DFT results

crystal  symmetry  experiment  functional  remark  magnetization M [μB per atom]
tetragonal KO2  -  -  RPBE  -  0.33
spinel Cr2NiO4  #227  saturation moment per atom = 0.0471 μB (spinel, 4 K)  hybrid DFT (HSE06)  in its own antiferromagnetic order  0.00
Sr2(VO)3(SeO3)5  Pnma  -  RPBE  it relaxed far from the starting structure; in its own antiferromagnetic order  0.00
hexagonal MnLuO3  #185  -  r²SCAN+D3  -  0.27